rhombohedral HfSnO3 (R-3, #148), at 600 K by r²SCAN+rVV10 => median mean free path Λ of thermal energy carriers 63 nm, v_median of heat-carrying phonons 2.8 km s⁻¹, median lifetime of heat-carrying phonons 28 ps
trigonal W3MoSe2S6 (P3m1, #156), at 600 K by r²SCAN+rVV10 => median mean free path Λ of thermal energy carriers 140 nm, v_median of heat-carrying phonons 2.9 km s⁻¹, median lifetime of heat-carrying phonons 29 ps
NaCdPO4 (Pnma), at 300 K by r²SCAN => median mean free path Λ of thermal energy carriers 21 nm, v_median of heat-carrying phonons 2.5 km s⁻¹, median lifetime of heat-carrying phonons 6.5 ps
rhombohedral ZnScGaO4 (R3m, #160), at 300 K by r²SCAN => median mean free path Λ of thermal energy carriers 76 nm, v_median of heat-carrying phonons 3.4 km s⁻¹, median lifetime of heat-carrying phonons 20 ps
Ni3PtO2(BO3)2 (C2/m), at 600 K by r²SCAN+U => median mean free path Λ of thermal energy carriers 32 nm, v_median of heat-carrying phonons 3.3 km s⁻¹, median lifetime of heat-carrying phonons 8.8 ps
orthorhombic sodium germanate (Cmc2_1, #36), at 600 K by r²SCAN => median mean free path Λ of thermal energy carriers 10 nm, v_median of heat-carrying phonons 2.9 km s⁻¹, median lifetime of heat-carrying phonons 3.4 ps
trigonal Ba3Ta2VO9 (P-3m1, #164), at 300 K by r²SCAN+U => median mean free path Λ of thermal energy carriers 44 nm, v_median of heat-carrying phonons 2.8 km s⁻¹, median lifetime of heat-carrying phonons 13 ps
Ca3Al3SbSi2O14 (P321), at 300 K by r²SCAN => median mean free path Λ of thermal energy carriers 2.0 nm, v_median of heat-carrying phonons 2.2 km s⁻¹, median lifetime of heat-carrying phonons 0.97 ps
orthorhombic BaSrMgSbAs (Cmc2_1, #36), at 300 K by r²SCAN+rVV10 => median mean free path Λ of thermal energy carriers 23 nm, v_median of heat-carrying phonons 1.8 km s⁻¹, median lifetime of heat-carrying phonons 12 ps
triclinic CaSn2O5 (P-1, #2), at 600 K by r²SCAN => median mean free path Λ of thermal energy carriers 4.1 nm, v_median of heat-carrying phonons 2.9 km s⁻¹, median lifetime of heat-carrying phonons 1.4 ps
monoclinic Ca2BiAlO6 (P2_1/c, #14), at 300 K by r²SCAN => median mean free path Λ of thermal energy carriers 34 nm, v_median of heat-carrying phonons 3.4 km s⁻¹, median lifetime of heat-carrying phonons 7.6 ps
orthorhombic CuBSeS (I2_12_12_1, #24), at 600 K by r²SCAN => median mean free path Λ of thermal energy carriers 51 nm, v_median of heat-carrying phonons 3.1 km s⁻¹, median lifetime of heat-carrying phonons 14 ps